Calculated properties

compound & symmetry & system & functional & calculated largest eigenvalue gap in the neighborhood of the Fermi level [eV] & calculated energy gap between occupied and unoccupied states [eV] \\
\hline
ordered PbS₀.₇₅Se₀.₂₅ & P2/m, No. 10 & Se_{S}[0] center (site 2 of 3), 32-site supercell & rVV10 & 0.360 & 0.360 \\